{"formula": "AgSbTe2", "sg": "P42/mmc", "observed": "AgSbTe2 (Fm-3m): density = 7.12 g/cm³ (composition may be Ag19Sb29Te52)", "xc": "r²SCAN", "ρ_calc [g/cm³]": 7.182, "average nearest-neighbor distance [Å]": 2.972, "lattice parameter a [Å]": 6.130, "unit-cell edge length c [Å]": 11.93, "shortest Ag–X distance (X any atom) [Å]": 2.939}
{"formula": "orthorhombic ordered Ta0.25Nb0.75Bi", "sg": "#25", "xc": "GGA-PBE", "ρ_calc [g/cm³]": 11.56, "average nearest-neighbor distance [Å]": 2.888, "lattice parameter a [Å]": 3.850, "b-axis length [Å]": 3.857, "unit-cell edge length c [Å]": 12.53, "mean bond length between the Bi site and its 6 nearest neighbours [Å]": 2.894}
{"formula": "BaCa2PbSe", "sg": "P4/mmm", "xc": "GGA-PBE", "ρ_calc [g/cm³]": 4.365, "average nearest-neighbor distance [Å]": 3.078, "lattice parameter a [Å]": 5.578, "unit-cell edge length c [Å]": 6.158, "mean bond length between the Se site and its 6 nearest neighbours [Å]": 2.886}
{"formula": "monoclinic copper(I) tetrathiophosphate", "sg": "#7", "xc": "r²SCAN", "ρ_calc [g/cm³]": 4.071, "average nearest-neighbor distance [Å]": 2.150, "lattice parameter a [Å]": 6.002, "b-axis length [Å]": 7.078, "unit-cell edge length c [Å]": 6.732, "conventional-cell β [deg]": 93.59}
{"formula": "monoclinic Br1 Ta2", "sg": "#12", "xc": "r²SCAN", "ρ_calc [g/cm³]": 12.61, "average nearest-neighbor distance [Å]": 2.681, "lattice parameter a [Å]": 5.174, "b-axis length [Å]": 3.427, "unit-cell edge length c [Å]": 6.590, "conventional-cell β [deg]": 95.22}
{"formula": "rhombohedral C1 Si1 Ta1 Ti1", "sg": "#160", "xc": "GGA-PBE", "ρ_calc [g/cm³]": 8.184, "average nearest-neighbor distance [Å]": 2.291, "lattice parameter a [Å]": 3.078, "unit-cell edge length c [Å]": 19.95, "mean bond length between the Ti site and its 3 nearest neighbours [Å]": 2.109}
{"formula": "Li3TaSe2Te2", "sg": "Cc", "xc": "GGA-PBEsol", "ρ_calc [g/cm³]": 3.956, "average nearest-neighbor distance [Å]": 2.519, "lattice parameter a [Å]": 15.12, "b-axis length [Å]": 9.006, "unit-cell edge length c [Å]": 9.019, "conventional-cell β [deg]": 122.8}
{"formula": "HfSi", "sg": "Cmmm", "observed": "HfSi (FeB type, Pnma): density = 10.27 g/cm³", "xc": "GGA-PBE", "ρ_calc [g/cm³]": 9.702, "average nearest-neighbor distance [Å]": 2.720, "lattice parameter a [Å]": 3.896, "b-axis length [Å]": 4.781, "unit-cell edge length c [Å]": 3.796, "mean bond length between the Hf site and its 12 nearest neighbours [Å]": 2.952}